Computed values

## Cu3 Ni2 Zr1 (space group P6/mmm)
r2SCAN meta-GGA results
formation enthalpy: -0.18 eV atom⁻¹